Calculated properties

Calculations on the reaction Cl* + H* → HCl(g) (recombinative desorption) at the two atoms of one dimer (Si-Cl and Si-H) on otherwise H-passivated Si(001) 2×1 strained −3.0% in plane (surface cell area 2.22 nm²) with ωB97M-V//r2SCAN+rVV10 with a CCSD(T) cluster correction (remark: not checked against measurements) yield an energy change of reaction, final state = separated products of 3.05 eV, a reaction energy ΔE before by-product desorption, products adsorbed of 2.79 eV and a desorption energy of the volatile product of 0.27 eV.
With HSE06, we obtain for the V_O–P_Si complex in alpha-quartz silica (space group P3_221, No. 154) (μ_tot(q = 0) = 1 μB, μ_tot(q = -1) = 0 μB, q = -1 in a metastable atomic configuration) a generalised configuration coordinate offset ΔQ between the 0 and -1 charge states of 2.93 amu^½ Å and a max. atomic displacement, 0/-1 of 0.35 Å.
With a collision-limit estimate on PBE0-D3(BJ), we obtain for the gas-phase reaction PH2(nPr) → PH2 + nPr (remark: not checked against measurements) a log10 of an upper bound on the high-pressure rate constant in s⁻¹ at 200 °C of -12.2, a log10 of an upper bound on the high-pressure rate constant in s⁻¹ at 300 °C of -6.7 and a log10 of an upper bound on the high-pressure rate constant in s⁻¹ at 400 °C of -2.9.
Calculations on the Ne–Pt pair (neutral atoms, isolated) (pair energy minus the sum of the isolated-atom energies, lowest state found) with scalar-relativistic MP2 (remark: not checked against measurements) yield an interaction energy at a separation of 0.7 Å of 367.1 eV and an interaction energy at a separation of 0.8 Å of 223.0 eV.
With r2SCAN+rVV10, we obtain for the etch step *MoOF2 + *F → MoOF3(g) (the Mo is an adatom, and takes F from the terrace) on F-covered Mo(110) (3.6 F atoms per nm² on the terrace) (surface unit cell of 1.12 nm²) (remark: not checked against measurements; a structure isn't fully relaxed; the open-shell product is less sure) an energy to desorb the gaseous product of 4.40 eV.
With r2SCAN-D4//rev-vdW-DF2, we obtain for Mn(CO)5Cl in solid form (molecular solid, orthorhombic Pnma, 4 formula units per unit cell) (remark: the same calculation in rev-vdW-DF2 missed its lab check on differences between like compounds) a sublimation energy at 0 K without ZPE of 86.4 kJ mol⁻¹, a Δ_subH at 298 K of 81.5 kJ mol⁻¹ and a change in D4 dispersion energy on sublimation (static, gas minus crystal) of 42.6 kJ mol⁻¹.
With one-shot HSE06 on r2SCAN+rVV10 orbitals and geometries, we obtain for an unsupported (011) nanosheet comprising 8 cationic layers of m-ZrO2 (P21/c) (H2O adsorbed on both faces, 4 per 38 Å² on each) (remark: not checked against measurements; some molecules are loosely bound and turn easily; sensitive to the arrangement of H; the k-mesh can miss a band edge) a χ (bulk CBM, two-surface average) of 0.76 eV.
Calculations on the gas-phase dissociation InMe(AsH3)⁺ → In(AsH3)⁺ + CH3 with ωB97M-V//ωB97X-D3(BJ) (remark: not checked against measurements) yield an energy of dissociation at 0 K of 0.63 eV.
With r2SCAN+rVV10, we obtain for Pca2₁ ZrO2 with 6.25% Al on cation sites, compensated by vacancies on 1.56% of O sites ((001) epitaxial film, biaxial strain of 0%, alloy modelled by one Zr30Al2O63 SQS, spatially uniform switching via a tetragonal structure) (remark: not checked against measurements; the reversed state isn't stable) an Eb to reach the tetragonal phase of 12.1 meV per formula unit.
With HSE06 (partly with r2SCAN force constants) + T-matrix and Boltzmann transport, we obtain for the F_i defect in 4H-silicon carbide (4H phase, 1 × 10^20 cm^-3 of defects with charge -1, ignoring scattering by free carriers, mean over crystal directions) (remark: the same calculation in r2SCAN missed its lab check on dopants that give free carriers; the defect's scattering is probably a little low; from a small supercell, whose images affect the defect strongly) a lattice thermal conductivity κL at 200 K of 576 W/m-K, a lattice thermal conductivity κL at 400 K of 221 W/m-K and a lattice thermal conductivity κL at 600 K of 139 W/m-K.
With optB88-vdW//r2SCAN+rVV10, we obtain for the reaction HfCl4 → HfCl3* + Cl* at a full inhibitor layer of ethanethiol (bound by EtSH → C2H5S* + ½ H2; 6.1 per nm²) on bare Cu(111) (1.48 nm² cell) (remark: not checked against measurements; a product has no bond to the surface, and might desorb; includes a rearrangement of the surface; the inhibitors move aside, over an unknown barrier) a reaction energy from the separated reactants to the adsorbed products of -0.10 eV.
With r²SCAN, we obtain for an O vacancy holding one H in amorphous Ga-Zn oxide (Ga:Zn = 2:1) (charge +1, with H bonded to Ga at 1.59 Å, Zn at 1.92 Å, and 2.46 Å from the nearest O) (remark: a learned potential made the glass; this method's wavenumbers just missed their lab check) a highest harmonic vibrational frequency of H of 1863 1/cm and a QTAIM charge of H of -0.44 e.